First-principles data

Experimentally, ZrO2 (baddeleyite, P21/c) has a size of the birefringence of 0.07 (greatest minus least index). Experimentally, ZrO2 (cubic, Fm-3m) has a refractive index of 2.18 (at 589 nm, cubic zirconia). Experimentally, ZrO2 (phase not stated) has an electronic permittivity of 4.8 (from refractive index squared). At the LDA level, anatase-type ZrO2 in I41/amd shows a lowest Γ-point phonon frequency excluding acoustic modes (imaginary reported as negative) of 117.8 cm⁻¹, an ε∞ (isotropic average) of 4.474, a mean long-wavelength refractive index of 2.115 and a birefringence (ne − no) of -0.048. At the PBE level, MgZn₂O₃ in P3m1 shows a lowest Γ-point phonon frequency excluding acoustic modes (imaginary reported as negative) of 80.10 cm⁻¹. At the PBE+D3(BJ) level, ordered In₀.₅Ga₀.₅Se in R3m ((0001) plane strained biaxially by -1%) shows a lowest Γ-point phonon frequency excluding acoustic modes (imaginary reported as negative) of 46.27 cm⁻¹. At the SevenNet-0 (machine-learned potential) level, SrGa2HfO6 in R32 shows a lowest Γ-point phonon frequency excluding acoustic modes (imaginary reported as negative) of -244.1 cm⁻¹. At the PET-MAD-S 1.6 (machine-learned potential) level, Cu3PSb in Pmm2 (remark: doubtful: it relaxed to a cell whose proportions differ from the given one's by over 8%) shows a lowest Γ-point phonon frequency excluding acoustic modes (imaginary reported as negative) of 78.77 cm⁻¹. According to PBEsol, AgCoO₂ in R3̄m (under uniaxial strain of +0.75% in the [0001] direction) has a lowest Γ-point phonon frequency excluding acoustic modes (imaginary reported as negative) of 88.84 cm⁻¹. According to MACE-MPA-0 (machine-learned potential), epsilon-Ti₂N in P4₂/mnm (+3% axial strain along [100] at fixed cross-section) has a lowest Γ-point phonon frequency excluding acoustic modes (imaginary reported as negative) of 90.32 cm⁻¹. At the PBE level, ScAlO₃ perovskite ((001) plane strained biaxially by -2.4%) shows a lowest Γ-point phonon frequency excluding acoustic modes (imaginary reported as negative) of 144.6 cm⁻¹, an ε∞ (isotropic average) of 4.442 and a mean long-wavelength refractive index of 2.108.